DFT results

crystal & system & theory & remark & result \\
\hline
pristine (110) facet of W & ordered monolayer of the phosphonic acid C4H11O3P (R-PO(OH)2 → RPO3* + H2, R = butyl), areal density 3.54 nm⁻², 1-molecule supercell & rev-vdW-DF2 & this kind of calculation missed its lab check; such changes were mostly too negative & work function change upon coating -1.56 eV \\
(001) face of bare monoclinic WO$_{3}$ & ordered monolayer of the carboxylic acid C9H18O2 (R-COOH → RCOO* + H*, R = octyl, H* on a surface anion), areal density 3.69 nm⁻², 2-molecule supercell & BEEF-vdW on rev-vdW-DF2 geometries & this kind of calculation missed its lab check; such changes were mostly too negative; protons moved, so the layer isn't quite the equation's product & surface-dipole contribution to the work function change on coating (vacuum-level step, no band bending) -1.88 eV \\
uncoated TiN(100) substrate & ordered monolayer of the carboxylic acid C11H5F17O2 (R-COOH → RCOO* + ½ H2, R = 1H,1H,2H,2H-perfluorodecyl), areal density 2.8 nm⁻², 1-molecule supercell & rev-vdW-DF2 & this kind of calculation missed its lab check; such changes were mostly too negative & work function change upon coating 0.86 eV \\
pristine (110) facet of Mo & ordered monolayer of the carboxylic acid C9H18O2 (R-COOH → RCOO* + ½ H2, R = octyl), areal density 3.58 nm⁻², 1-molecule supercell & optB88-vdW on rev-vdW-DF2 geometries & this kind of calculation missed its lab check; such changes were mostly too negative; noisy by about 0.05 eV; a carboxylate has bent over, and binds through its carbon too & work function change upon coating -0.88 eV \\
($\bar{1}$11) face of bare monoclinic HfO$_{2}$ & ordered monolayer of the amine C6H7N (R-NH2 → RNH2*, R = phenyl), areal density 2.29 nm⁻², 1-molecule supercell & BEEF-vdW on rev-vdW-DF2 geometries & this kind of calculation missed its lab check; such changes were mostly too negative & surface-dipole contribution to the work function change on coating (vacuum-level step, no band bending) -1.21 eV \\
pristine (111) facet of Cu & ordered monolayer of the thiol C6H6S (R-SH → RS* + ½ H2, R = phenyl), areal density 3.64 nm⁻², 1-molecule supercell & BEEF-vdW on rev-vdW-DF2 geometries & this kind of calculation missed its lab check; without the metal adatoms that real thiolates bind; such changes were mostly too negative & work function change upon coating -0.84 eV \\
pristine (0001) facet of Co & ordered monolayer of the phosphonic acid C11H25O3P (R-PO(OH)2 → RPO3H* + ½ H2, R = undecyl), areal density 3.17 nm⁻², 1-molecule supercell & rev-vdW-DF2 & this kind of calculation missed its lab check; such changes were mostly too negative & work function change upon coating -1.02 eV \\
bare (101) surface of anatase TiO$_{2}$ & ordered monolayer of the alcohol C18H38O (R-OH → RO* + H*, R = octadecyl, H* on a surface anion), areal density 5.17 nm⁻², 2-molecule supercell & BEEF-vdW on rev-vdW-DF2 geometries & this kind of calculation missed its lab check; such changes were mostly too negative; protons moved, so the layer isn't quite the equation's product & surface-dipole contribution to the work function change on coating (vacuum-level step, no band bending) -1.70 eV \\
bare Cu2O(111) & ordered monolayer of the thiol C12H26S (R-SH → RS* + H*, R = dodecyl, H* on a surface anion), 3.23 molecules per nm², 1 per cell & r2SCAN+rVV10 on rev-vdW-DF2 geometries & this kind of calculation missed its lab check; such changes were mostly too negative; a non-stoichiometric surface may be more stable; includes a rearrangement of the surface & surface-dipole contribution to the work function change on coating (vacuum-level step, no band bending) -1.34 eV \\
bare wurtzite ZnO(10-10) & ordered monolayer of the thiol C18H38S (R-SH → RS* + H*, R = octadecyl, H* on a surface anion), 2.98 molecules per nm², 1 per cell & r2SCAN+rVV10 on rev-vdW-DF2 geometries & this kind of calculation missed its lab check; such changes were mostly too negative & surface-dipole contribution to the work function change on coating (vacuum-level step, no band bending) -1.13 eV \\
4H-SiC(0001), with one OH on each top Si atom & ordered monolayer of the aminosilane C22H49NSi (O-H* + R-SiMe2(NMe2) → O-SiMe2R* + HNMe2, R = octadecyl), 2.44 molecules per nm², 1 per cell & rev-vdW-DF2 & this kind of calculation missed its lab check; on the hexagonally stacked one of this polytype's two terraces; such changes were mostly too negative & surface-dipole contribution to the work function change on coating (vacuum-level step, no band bending) -0.18 eV \\
α-quartz SiO$_{2}$(0001) with a surface concentration of geminal silanols of 9.7 × 10¹⁴ cm⁻² & ordered monolayer of the aminosilane C15H35NSi (O-H* + R-SiMe2(NMe2) → O-SiMe2R* + HNMe2, R = undecyl), areal density 3.25 nm⁻², 2-molecule supercell & r2SCAN+rVV10 on rev-vdW-DF2 geometries & this kind of calculation missed its lab check; such changes were mostly too negative & surface-dipole contribution to the work function change on coating (vacuum-level step, no band bending) -1.32 eV \\